DFT results

| formula | system | theory | shortest bond length In-O [Å] | longest bond length In-O [Å] | bond length In-O (to the adsorbate) [Å] |
|---|---|---|---|---|---|
| In2O3(111) (bixbyite, clean surface) | surface In atom (bonded to 5 O, and to O of the adsorbate; 0.9 Å below the adsorbate-free surface's top heavy atom) beside intact adsorbed EtOH, adsorbate coverage of 0.56 per nm² | r2SCAN+rVV10 | 2.15 | 2.19 | 2.36 |